Simulation summary

We ran DFT (PBE) on YbAs (Fm-3m) and found that its lattice parameter a is 5.806 Å. When YbAs (Fm-3m) is measured, a = 5.698 Å (NaCl type). We ran DFT (r2SCAN) on K2O2 (Cmce) and found that its cohesive energy E_coh is 3.02 eV atom⁻¹. When 1T-SnSe2 (P-3m1) is calculated with DFT (r2SCAN), the cohesive energy E_coh is 3.19 eV atom⁻¹. When it is measured, the cohesive energy is 3.03 eV per atom (heats of formation). We ran DD-r2SCANH with spin-orbit coupling on α-K2Hg3Sn2S8 (structure relaxed with r2SCAN+rVV10) and found that its calculated E_gap is 2.69 eV. In experiments on K2Hg3Sn2S8 (Aea2), the band gap is 2.39 eV (α, orthorhombic).